DFT results

| Compound | Symmetry | System | Functional | Calculated direct gap Eg,dir [eV] | experimental value |
|---|---|---|---|---|---|
| triclinic Re₃Se₄Cl | P-1 | sheet, thickness 1 layer | PBE+D3(BJ) | 1.305 | - |
| monoclinic Pb₇S₆Se | C2/m | - | HSE06@PBE | 0.782 | - |
| gray As | - | sheet, thickness 1 layer | DFT-HSE06 | 2.858 | bulk As (orthorhombic, Cmce): band gap = 0.3 eV (approximate, electrical gap, conductivity vs temperature) |
| rhombohedral Al₂TeSe | R3m | sheet, thickness 1 layer | DFT-HSE06 | 2.776 | - |
| orthorhombic Sb₂Te₃ | Pnma | - | PBE+D3(BJ) | 0.383 | - |
| rhombohedral Sc₃AlN₄ (scandium aluminum nitride) | R-3m | (11-20)-oriented surface, thickness t = 4.7 Å | DFT-r2SCAN | 0.305 | - |
| trigonal GeSiCSn | P3m1 | (11-20)-oriented surface, thickness t = 3.7 Å | PBE+D3(BJ) | 0.786 | - |
| monoclinic In₅GaSe₆ (indium gallium selenide) | Cm | sheet, thickness 1 layer | HSE06@PBE | 2.356 | - |